DFT results

Task: estimate the r²SCAN with the gap of HSE06, with independent particles result for Ba3 O12 Sr1 W2 Zn2 [R3m].
Answer: n_max at 633 nm 2.15

Q: What does r²SCAN with the gap of HSE06, with independent particles give for barium zirconium borate [R-3c]?
A: The n_max at 633 nm is 1.82.

Task: estimate the r²SCAN with the gap of HSE06, with independent particles result for scheelite-type barium tungsten oxide [I41/a].
Answer: n_max at 633 nm 1.90

Q: What does r²SCAN with the gap of HSE06, with independent particles give for BaZrTeO6 [P-31c]?
A: The n_max at 633 nm is 1.87.